compound	symmetry	system	theory	result
lutetium vanadium oxide Lu$_2$V$_2$O$_7$	P1, #1	-	r²SCAN+U	V–O nearest-neighbor distance 1.66 Å; Lu–O nearest-neighbor distance 2.12 Å
strontium zinc oxide SrZnO$_2$	Pnma, #62	Zn 2p3/2 core level	HSE06	binding energy with respect to the top of the valence band 1016.64 eV
strontium tungsten nitride SrWN$_3$	P1, #1	-	r2SCAN	average LO phonon energy 56 meV
magnesium aluminum selenide MgAl$_2$Se$_4$	I$\bar{4}$2m, #121	-	r²SCAN+rVV10 and r²SCAN	frequency ω of the strongest infrared-active mode 315 cm^-1; intensity of the strongest infrared line 1506 km/mol; total IR intensity 2284 km/mol; highest infrared-active longitudinal optical mode frequency 439 cm^-1